At the DFT-HSE06 level, As_Se in rock salt lead selenide shows a (0/1-) thermodynamic transition level above the valence band edge of 0.00 eV and a (0/1-) thermodynamic transition level below the conduction band edge of 0.72 eV.
According to r2SCAN+rVV10, the (0 0 1) surface plane of In₃SbS₆ (P2₁/m) (outermost layer S, subsurface In, S and In) has an azimuthally averaged tensile surface stress of 0.3 N/m.
At the r2SCAN+rVV10 with HSE06 band edges level, Sb on Ge's site in Sr2GeSe4 (Ama2) shows a 0–0 transition energy for hole capture starting from charge state 0 of 1.70 eV, a Franck–Condon relaxation energy on hole trapping by the 0 charge state of 0.52 eV, a mean phonon energy E_ph for capture of a hole by the 0 charge state of 17 meV, a lower limit of the Huang-Rhys parameter for hole capture at q = 0 of 30.5, a classical barrier for nonradiative hole capture in charge state 0 of 0.67 eV and a PL peak position for radiative hole capture by the 0 charge state of 1.18 eV.
According to DFT-r2SCAN, neutral V_Te in FeSc₆Te₂ (P6̄2m) (Te-rich chemical potentials) has a formation enthalpy of 4.35 eV.
At the DFT-HSE06 level, the (1 1 1) surface plane of GdLa₇O₁₂ (I2₁2₁2₁) (outermost layer 3 O, subsurface 3 O and 3 O, from the bulk band edges) shows an ionization potential (IP) of 6.05 eV.
At the DFT-r2SCAN level, the (301) surface of In2GeS4 (Pnma) (ending in 2 S over 2 S and In, from the bulk band edges) shows an EA of 5.06 eV.
At the PBE0 level, Fᵢ in baddeleyite-type hafnium oxide (remark: F_i(+1) can rearrange into a lower defect; the host may rearrange around F_i(0); F_i can rearrange into a lower defect) shows a (1+/0) thermodynamic transition level above the valence band edge of 0.90 eV.
At the DFT-r2SCAN level, neutral V_Y in Pu2C3-type yttrium sesquicarbide (Y-rich chemical potentials) shows a formation energy before relaxation of 4.27 eV.